DFT results

With r²SCAN, we obtain for interstitial W diffusion in Ti2AlN in P63/mmc, No. 194 a magnetic moment of W (in the lowest state) of 0.0 μB, a relaxation volume (in the lowest state) of 14.8 Å³, a shortest W-Al distance (in the lowest state) of 2.38 Å and a shortest W-Ti distance (in the lowest state) of 2.61 Å.
Calculations on the solute W on the (100) surface of Cu in Fm-3m (unreconstructed, with the step along [011], on the vicinal (9 -1 1) surface with terraces 11.4 Å wide, one W per 7.6 Å of step, with W in place of a step-edge Cu atom) with r2SCAN+rVV10 on rescaled PBEsol geometries (remark: relaxed with another moment than this method's) yield a magnetic moment of W of 1.8 μB.